When a-SiO2–Al2O3–B2O3–MgO (59 mol% SiO2, 10.2 mol% Al2O3, 10.2 mol% B2O3, 20.5 mol% MgO) is calculated with r2SCAN with HSE06's shift (remark: a learned potential made the glass), the theoretical Tauc band gap is 6.75 eV and the refractive index at 633 nm is 1.540.

We ran r2SCAN with HSE06's shift on a-HfO2–SiO2–Al2O3 (47.3 mol% HfO2, 42.9 mol% SiO2, 9.9 mol% Al2O3) (remark: a learned potential made the glass) and found that its theoretical Tauc band gap is 6.09 eV and its refractive index at 633 nm is 1.773.